DFT results

[WC] ilmenite CoTiO3, (0001) facet, 4.6 Å film: work function = 5.4 eV